First-principles data

crystal  case  functional  remark  result
clean Si(001)-(2×1) surface  band of the scissor of SiH2 bonded to C and Ge (one mode per cell) at the reacting site after the step SiH3CH3(g) → SiH2CH3* + H* (at neighbouring atoms of two dimers in one row (bare Ge and bare Ge)), cell covering 2.4 square nanometres  rev-vdW-DF2  the product may have lower forms  harmonic wavenumber 904 cm-1
amorphous SiO2 with 4.1 OH/nm²  band of the bend of OH bonded to Si (mixed with the rock of CH3 bonded to N; 2 modes per cell) at the reacting site after the step O-H* + O-Hf(C5H5)(NMe2)2* → (O)2Hf(C5H5)(NMe2)* + HNMe2 (earlier: HfCp(NMe2)3 binds at O-H and loses NMe2 as HNMe2), cell covering 1.5 square nanometres  r2SCAN+rVV10  such values missed their lab check in r2SCAN+rVV10; one small patch, and a learned potential made the glass; the product may have lower forms  harmonic wavenumber (intensity-weighted mean) 1143 cm-1; harmonic wavenumber with D in place of H 845 cm-1